First-principles data

According to GGA-PBE, tetragonal YPt$_2$Si$_2$ (space group P4/nmm, tetragonal) has a density of states within about 0.2 eV of the Fermi level of 0.492 states/eV per atom.
According to GGA-PBEsol, monoclinic lanthanum orthotantalate (+1.5% strain along [100], no Poisson relaxation) has an energy relative to the unstrained cell of 1.401 meV/atom and a uniaxial stress, positive in tension of 2.604 GPa.
At the PET-MAD-S 1.6 (machine-learned potential) level, rhombohedral InBPAs (space group R3m, rhombohedral) shows an elastic constant C11 of 168.2 GPa, an elastic constant C12 of 67.45 GPa, an elastic constant C13 of 9.73 GPa, an elastic constant C33 of 72.42 GPa and an elastic constant C44 of -3.40 GPa.
At the r²SCAN level, orthorhombic TiVSi$_2$ (space group Cmmm, orthorhombic) (remark: doubtful) shows a mean Fermi velocity of 3.794 10⁵ m/s.
At the LDA level, trigonal SiGe$_3$ (space group P3m1, trigonal) (+0.75% (0001) biaxial strain) shows an energy relative to the unstrained cell of 1.450 meV/atom and a mean in-plane stress, positive in tension of 1.419 GPa.
According to LDA, tetragonal SnCdO$_2$ (space group P4/nmm, tetragonal) has a formation energy of -1.02 eV per atom.
According to PBE+U, triclinic V$_2$Fe$_7$Pb$_4$O$_{17}$ (space group P1, triclinic) has a formation energy of -1.71 eV per atom.
At the LDA level, hexagonal LuRu$_3$B$_2$ (space group P6/mmm, hexagonal) (-1.5% (0001) biaxial strain) shows a density of states within about 0.2 eV of the Fermi level of 0.602 states/eV per atom.
At the GGA-PBE level, monoclinic Ta$_2$V$_2$CN$_3$ (space group C2/m, monoclinic) shows a volume of 9.8 Å³ per atom.
At the LDA level, CuPt-ordered InGaP$_2$ shows a calculated band gap of 0.69 eV. In the lab, it shows a band gap of 1.8 eV (CuPt-ordered, 298 K, spontaneously ordered sample, approximate value).
According to PET-OMAD-S (machine-learned potential), rhombohedral HgZnTe$_2$ (space group R3m, rhombohedral) (+2% (0001) biaxial strain) has an energy relative to the unstrained cell of 5.764 meV/atom and a mean in-plane stress, positive in tension of 1.472 GPa.
At the GGA-PBE level, tetragonal LiAgF$_2$ (space group I$\bar{4}$2d, tetragonal) shows a calculated smallest direct gap of 1.370 eV.
At the SevenNet-0 (machine-learned potential) level, orthorhombic NaLiMn$_2$O$_4$ (space group Pmm2, orthorhombic) shows a volume of 10.7 Å³ per atom.
At the PBE+D3(BJ) level, hexagonal MoSbF (space group P$\bar{6}$m2, hexagonal) shows a formation energy of -0.39 eV per atom.
According to r²SCAN, cubic Cs$_2$FBr (space group Fm$\bar{3}$m, cubic) (remark: doubtful) has a lowest optical phonon at the zone centre (negative if imaginary) of -44.98 cm⁻¹.
At the HSE06 level, rhombohedral scandium sesquioxide (Sc$_2$O$_3$) (space group R$\bar{3}$c, rhombohedral) shows a calculated band gap of 6.08 eV. Experiment gives Sc2O3 (Ia-3) a band gap of 6.0 eV (approximate).